First-principles data

- (100)-oriented Sc<sub>5</sub>Sb<sub>3</sub> surface in Pnma, No. 62, terminated by 2 Sc over Sb: DFT-r2SCAN work function φ 3.50 eV
- BaAl<sub>4</sub>S<sub>7</sub> in Pmn2<sub>1</sub>, No. 31, point defect Ba<sub>i</sub>: r²SCAN with HSE06 band edges (remark: further charges may be stable) number of unpaired spins in charge state +2 0.00, number of unpaired spins in charge state +1 1